{"formula": "B₃InN₂P₂", "sg": "Pm, monoclinic", "xc": "PET-MAD-S 1.6 (machine-learned potential)", "lowest optical phonon at the zone centre (negative if imaginary) [cm⁻¹]": 60.59}
{"formula": "Bi₂GeSb₂Se₇", "sg": "P-3m1, trigonal", "xc": "r2SCAN+rVV10", "lowest optical phonon at the zone centre (negative if imaginary) [cm⁻¹]": -34.28}
{"formula": "Np₂Pt₂Sn", "sg": "P4/mbm, tetragonal", "xc": "MACE-MPA-0 (machine-learned potential)", "lowest optical phonon at the zone centre (negative if imaginary) [cm⁻¹]": 44.55}
{"formula": "Fe₅Pt₃", "sg": "I4/mmm, tetragonal", "xc": "GGA-PBEsol", "lowest optical phonon at the zone centre (negative if imaginary) [cm⁻¹]": 81.44}
{"formula": "Co₃Mn₂Pd", "sg": "Amm2, orthorhombic", "xc": "PET-OMat-S (machine-learned potential)", "lowest optical phonon at the zone centre (negative if imaginary) [cm⁻¹]": 102.0}
{"formula": "Ga₄PS₄Sb₃", "sg": "Cm, monoclinic", "xc": "PET-OMat-S (machine-learned potential)", "remark": "doubtful: it relaxed to a cell whose proportions differ from the given one's by over 8%", "lowest optical phonon at the zone centre (negative if imaginary) [cm⁻¹]": 49.41}
{"formula": "Cd3Hg2Se2Te3", "sg": "Cm", "xc": "Stillinger-Weber (force field)", "lowest optical phonon at the zone centre (negative if imaginary) [cm⁻¹]": 27.20}
{"formula": "Ag₂MgS₃SeZr", "sg": "Pm, monoclinic", "xc": "r²SCAN", "lowest optical phonon at the zone centre (negative if imaginary) [cm⁻¹]": 35.35}
{"formula": "FeHf₄Ir₃", "sg": "I4/mmm, tetragonal", "xc": "SevenNet-0 (machine-learned potential)", "lowest optical phonon at the zone centre (negative if imaginary) [cm⁻¹]": 22.77}
{"formula": "CrFe₃", "sg": "P-6m2, hexagonal", "xc": "BLYP", "lowest optical phonon at the zone centre (negative if imaginary) [cm⁻¹]": 106.3}
{"formula": "FeCo3Ni3", "sg": "P63/m", "xc": "EAM (force field)", "lowest optical phonon at the zone centre (negative if imaginary) [cm⁻¹]": 127.4}
{"formula": "AlBa₂Bi₅", "sg": "I4mm, tetragonal", "xc": "PET-OMat-S (machine-learned potential)", "lowest optical phonon at the zone centre (negative if imaginary) [cm⁻¹]": 34.16}